compound	system	functional	remark	result
amorphous multicomponent oxide with In, Ga and Zn cations in a mole ratio of 1:4:1	O atom (neighbours Ga at 1.80 Å (which has 4 O), Ga at 1.81 Å (4 O), Ga at 2.03 Å (6 O)), pristine structure from quench run 6, 1 eV line broadening, absolute energy scale set by the measured peak of ZnO	r2SCAN with half a core hole	not checked against measurements; a learned potential made the glass	O K-edge absorption cross section at the 1st of 3 peaks 1.20 Mb; O K-edge absorption cross section at the 2nd of 3 peaks 1.00 Mb; σ$_{abs}$ at the 3rd of 3 O K-edge peaks 0.44 Mb
amorphous In-Ga-O with In:Ga = 1:2	O atom (neighbours Ga at 1.85 Å (which has 4 O), Ga at 1.92 Å (4 O), Ga at 1.94 Å (5 O)), pristine structure from quench run 6, 1 eV line broadening, absolute energy scale set by the measured peak of ZnO	r2SCAN with half a core hole	not checked against measurements; a learned potential made the glass	O K-edge absorption cross section at the 1st of 3 peaks 0.95 Mb; O K-edge absorption cross section at the 2nd of 3 peaks 1.23 Mb; σ$_{abs}$ at the 3rd of 3 O K-edge peaks 0.82 Mb
Ga$_{2}$O$_{3}$ in the amorphous phase	O atom (neighbours Ga at 1.81 Å (which has 4 O), Ga at 1.89 Å (5 O), Ga at 2.19 Å (5 O)), pristine structure from quench run 6, 1 eV line broadening, absolute energy scale set by the measured peak of ZnO	r2SCAN with a full core hole	not checked against measurements; a learned potential made the glass	O K-edge absorption cross section at the 1st of 3 peaks 0.96 Mb; O K-edge absorption cross section at the 2nd of 3 peaks 0.71 Mb; σ$_{abs}$ at the 3rd of 3 O K-edge peaks 0.80 Mb
amorphous Ga-Zn-O with Ga:Zn = 5:1	O atom (neighbours Ga at 1.82 Å (which has 4 O), Ga at 1.86 Å (3 O), Zn at 1.95 Å (3 O); 2.93 Å from the defect) at an O vacancy (charge 0; the missing O was bonded to 3 Ga; nearest metals Ga at 1.4 Å, Ga at 1.6 Å, Ga at 2.6 Å, Ga at 3.3 Å and Ga at 3.3 Å), broadening width 1 eV, energies corrected to reproduce the experimental peak in ZnO	LAK with a full core hole on r2SCAN geometries	not checked against measurements; a learned potential made the glass; includes a lasting rearrangement of the glass	O K-edge absorption cross section at the 1st of 3 peaks 0.99 Mb; O K-edge absorption cross section at the 2nd of 3 peaks 1.03 Mb; σ$_{abs}$ at the 3rd of 3 O K-edge peaks 0.55 Mb
amorphous In-Zn-O with In:Zn = 5:1	O atom (neighbours In at 2.01 Å (which has 5 O), In at 2.02 Å (5 O), In at 2.11 Å (6 O)), quenched sample #7, defects: none, rearranged to lower energy, broadening: 1 eV, energy calibration: measured ZnO peak	r2SCAN with half a core hole	not checked against measurements; a learned potential made the glass	O K-edge absorption cross section at the 1st of 3 peaks 0.99 Mb; O K-edge absorption cross section at the 2nd of 3 peaks 0.86 Mb; σ$_{abs}$ at the 3rd of 3 O K-edge peaks 0.38 Mb
reduced-density amorphous InGaZnO$_{4}$ (ρ = 4.75 g cm⁻³)	O atom (neighbours Ga at 1.86 Å (which has 4 O), Ga at 1.87 Å (4 O), In at 2.17 Å (5 O); 2.55 Å from the defect) at an O vacancy (charge +2; the missing O was bonded to 3 In and 1 Ga; nearest metals In at 2.0 Å, In at 2.2 Å, Ga at 2.4 Å, In at 2.8 Å and Zn at 3.6 Å), broadening width 1 eV, energies corrected to reproduce the experimental peak in ZnO	r2SCAN with a full core hole	not checked against measurements; a learned potential made the glass; includes a lasting rearrangement of the glass	O K-edge absorption cross section at the 1st of 3 peaks 1.24 Mb; O K-edge absorption cross section at the 2nd of 3 peaks 0.97 Mb; σ$_{abs}$ at the 3rd of 3 O K-edge peaks 0.44 Mb
amorphous In-Zn-O with In:Zn = 1:3	O atom (neighbours Zn at 1.94 Å (which has 4 O), Zn at 1.95 Å (5 O), Zn at 1.96 Å (4 O), Zn at 2.04 Å (4 O)), pristine structure from quench run 7, 1 eV line broadening, absolute energy scale set by the measured peak of ZnO	LAK with a full core hole on r2SCAN geometries	not checked against measurements; a learned potential made the glass	O K-edge absorption cross section at the 1st of 4 peaks 0.89 Mb; O K-edge absorption cross section at the 2nd of 4 peaks 0.89 Mb; σ$_{abs}$ at the 3rd of 4 O K-edge peaks 0.58 Mb; peak absorption cross section σ$_{peak}$ at the oxygen K edge (4th peak out of 4) 0.40 Mb
amorphous multicomponent oxide with In, Ga and Zn cations in a mole ratio of 3:1:1	O atom (of a hydroxyl; neighbours Ga at 1.93 Å (which has 5 O), Ga at 2.11 Å (6 O), In at 2.62 Å (6 O); H at 0.982 Å; 0.98 Å from the defect) at interstitial H (charge +1; as a hydroxyl; nearest metals Ga at 2.4 Å, In at 2.6 Å, Ga at 2.6 Å, In at 2.9 Å and In at 2.9 Å), broadening width 1 eV, energies corrected to reproduce the experimental peak in ZnO	LAK with a full core hole on r2SCAN geometries	not checked against measurements; a learned potential made the glass	O K-edge absorption cross section at the 1st of 2 peaks 1.26 Mb; O K-edge absorption cross section at the 2nd of 2 peaks 0.44 Mb